Simulation summary

formula & system & functional & remark & result \\
\hline
α-cristobalite SiO2(101) surface with 4.9 single silanol groups per nm² & band of the bend of OH bonded to Hf and In (one mode per cell) at the reacting site after the step Hf-O-H* + InMe3 → Hf-O-InMe2* + CH4 (earlier: HfCl4 binds at O-H and loses Cl as HCl, then H2O replaces the grafted group's Cl with OH, releasing HCl (three times)), cell covering 1.6 square nanometres & GGA-PBEsol & not checked against measurements; noisy force constants; the product may have lower forms; rough, from few k-points & per-cell infrared absorption intensity summed over x and y in the surface plane 26 km/mol \\
hydroxylated α-Al2O3(0001), with 15.3 bridging OH per nm² & band of the bend of OH bonded to two Al (mixed with the bend of OH bonded to two Al and Mo; the 2nd highest in wavenumber of 3 such; 5 modes per cell) at the reacting site after the step O-H* + O-MoF5* → (O)2MoF4* + HF (earlier: MoF6 binds at O-H and loses F as HF), 1.4 nm² cell & GGA-PBEsol & not checked against measurements; the product may have lower forms & IR intensity per cell with the field normal to the surface 34 km/mol \\
bare Ru(0001) surface & band of the rock of CH3 bonded to Al (the higher in wavenumber of 2 such; one mode per cell) at the reacting site after the step AlMe2(OiPr) → AlMe(OiPr)* + Me*, cell covering 1.0 square nanometres & rev-vdW-DF2 & not checked against measurements; the product may have lower forms & IR intensity per cell with the field normal to the surface 15 km/mol \\
monoclinic HfO2(001) surface after amination, with 3.8 bridging NH2 per nm² and 3.8 bridging OH per nm² & band of the bend of OH bonded to two Hf (the lower in wavenumber of 2 such; 3 modes per cell) at the reacting site before the step N-H* + MoO2Cl2 → N-MoO2Cl* + HCl, cell covering 1.1 square nanometres & GGA-PBEsol & not checked against measurements; rough, from few k-points & per-cell infrared absorption intensity summed over x and y in the surface plane 280 km/mol \\
Si(110) with adsorbed H covering the rest of the surface & band of the bend of SiH bonded to three Si (the higher in wavenumber of 2 such; one mode per cell) at the reacting site after the step Si2H6(g) → SiH3* + SiH3* (at two bonded surface atoms (bare Si and bare Ge)), cell covering 1.3 square nanometres & rev-vdW-DF2 & not checked against measurements; the product may have lower forms & IR intensity per cell with the field normal to the surface 0.0 km/mol \\
β-Si3N4(0001) surface terminated with 6.0 NH2 and 6.0 NH per nm² & band of the antisymmetric Si-N stretch of NH bonded to two Si (2 modes per cell) at the reacting site before the step N-H* + MoF6 → N-MoF5* + HF, cell covering 1.5 square nanometres & rev-vdW-DF2 & not checked against measurements; other bonds also changed, which the equation doesn't show; less sure, as it couples to atoms that were held & IR intensity per cell with the field normal to the surface 6.4 km/mol \\
amorphous InGaZnO4 with 6.9 OH per nm² & band of the Al-Cl stretch of Cl bonded to Al (one mode per cell) at the reacting site before the step O-H* + O-AlCl2* → (O)2AlCl* + HCl (earlier: AlCl3 monomer binds at O-H and loses Cl as HCl), 1.2 nm² cell & rev-vdW-DF2 & not checked against measurements; one small patch, and a learned potential made the glass; other bonds also changed, which the equation doesn't show & IR intensity per cell with the field normal to the surface 41 km/mol \\
bare Ir(111) surface & band of the antisymmetric Pt-C stretch of CH3 bonded to Pt (one mode per cell) at the reacting site after the step Pt(MeCp)Me3 → Pt(MeCp)Me2* + Me*, cell covering 1.0 square nanometres & r2SCAN+rVV10 & not checked against measurements; other bonds also changed, which the equation doesn't show; the product may have lower forms & IR intensity per cell with the field normal to the surface 0.1 km/mol \\
Ge(110) with adsorbed H covering the rest of the surface & band of the symmetric B-H stretch of BH2 bonded to Ge (one mode per cell) at the reacting site after the step BH3(g) → BH2* + H* (at two bonded surface atoms (bare Ge and bare Ge)), cell covering 1.4 square nanometres & r2SCAN+rVV10 & not checked against measurements; the product may have lower forms & IR intensity per cell with the field normal to the surface 31 km/mol \\